{"formula": "hexagonal Sc-Zr-In compound ScZr6In", "sg": "P-6m2", "xc": "r²SCAN", "plasma frequency ωp [eV]": 1.45, "root-mean-square Fermi velocity [×10⁵ m/s]": 2.08, "λ × ρ0 [×10⁻¹⁶ Ω m²]": 53.1, "smallest principal plasma frequency [eV]": 1.36, "maximum plasma frequency [eV]": 1.61, "ρλ product along the best axis [×10⁻¹⁶ Ω m²]": 43.2}
{"formula": "CsCl-type CdSm", "sg": "Pm-3m", "xc": "r²SCAN", "modulus of rigidity (G) [GPa]": 22.2, "elastic modulus (E) [GPa]": 58.8, "Poisson ratio": 0.33, "calculated density [g/cm3]": 8.00, "bulk modulus of elasticity [GPa]": 56.2, "elastic anisotropy (universal index)": 2.3}
{"formula": "monoclinic cesium thulium neptunium selenide (Cs2TmNpSe4)", "sg": "P2/m", "xc": "r2SCAN+rVV10", "electron band mass [m0]": 0.43}
{"formula": "orthorhombic Cu3YPb2Ba2O8", "sg": "P2221", "xc": "r²SCAN", "enthalpy of formation [eV atom⁻¹]": -1.91}
{"formula": "monoclinic Mg-Pd-Al compound Mg3Pd6Al", "sg": "P21/m", "xc": "r²SCAN", "enthalpy of formation [eV atom⁻¹]": -0.69}
{"formula": "tetragonal Ta-Pd-Cu compound TaPd6Cu", "sg": "P4/mmm", "xc": "r²SCAN", "absorptive part of the interband relative permittivity at 0.5 eV": 28, "absorptive part of the interband relative permittivity at 0.75 eV": 18, "absorptive part of the interband relative permittivity at 1 eV": 22, "absorptive part of the interband relative permittivity at 1.25 eV": 27, "absorptive part of the interband relative permittivity at 1.5 eV": 33, "absorptive part of the interband relative permittivity at 2 eV": 44}
{"formula": "triclinic bismuth titanium tungsten oxide (Bi6Ti3WO18)", "sg": "P1", "xc": "r²SCAN", "C24 [GPa]": -4.1, "C25 [GPa]": 1.8, "C26 [GPa]": -1.5, "C34 [GPa]": 0.8, "C35 [GPa]": -1.2, "C36 [GPa]": -0.9}
{"formula": "trigonal barium magnesium vanadium fluoride (BaMgVF6)", "sg": "P-31c", "xc": "r2SCAN + spin-orbit coupling", "V orbital moment for magnetization along the c axis [μ_B]": -0.027, "V orbital moment for magnetization along [1 −1 0] [μ_B]": -0.026}
{"formula": "triclinic cesium potassium cobalt chloride (CsKCo2Cl8)", "sg": "P-1", "xc": "r2SCAN+U+rVV10", "magnetization M [μB per atom]": 0.00}
{"formula": "rhombohedral potassium lithium rhodium oxide (KLi6RhO6)", "sg": "R-3m", "xc": "r²SCAN", "Rh 4d partial density of states at the Fermi level per eV per Rh atom": 1.39, "O 2p partial density of states at the Fermi level per eV per O atom": 0.20}
{"formula": "Zr2Ru3Ga2", "sg": "C2/m", "xc": "r²SCAN", "Ga quadrupolar coupling constant CQ (absolute value) [MHz]": 35.6, "highest NQR transition frequency for Ga [MHz]": 17.8}
{"formula": "borohydride sodalite (Na4Al3Si3O12BH4)", "xc": "r²SCAN", "bulk modulus divided by modulus of rigidity": 1.80, "speed of longitudinal sound waves [km/s]": 6.63, "S-wave velocity VS [km/s]": 3.75, "mean acoustic wave velocity [km/s]": 4.17, "T_Debye [K]": 530, "κL,min [W/m·K]": 1.4}